First-principles data

- amorphous InGaZnO4 with 6.9 OH per nm², Zr atom (in Cl2Zr; bonded to 2 Cl, and to 3 O of the surface) of the adsorbed product of the step O-H* + O-ZrCl3* → (O)2ZrCl2* + HCl (earlier: ZrCl4 binds at O-H and loses Cl as HCl), coverage 0.86 per nm²: PBEsol ΔSCF on r²SCAN+rVV10 geometries (remark: not checked against measurements; one small patch, and a learned potential made the glass; the surface is metastable, as it has a lower form; the product may have lower forms; less sure for a transition metal in a compound) Zr 3d5/2 chemical shift referenced to the zirconium atom bonded to 4 Cl in the free ZrCl4 molecule -3.42 eV
- wurtzite AlN, Sc substitutional on Al neighboring a Ti substitutional on Al, charge -1, spin 1, about Cs symmetry, nucleus: Al with 4 N at 1.81 to 1.91 Å, 3.18 Å from the atom with the most spin, mean of 2 alike: HSE06 (remark: the isotropic part lacks core polarization) isotropic hyperfine parameter a for ²⁷Al 8.44 MHz, axial part b of the aluminum-27 hyperfine interaction (A∥ = A_iso + 2b) 0.69 MHz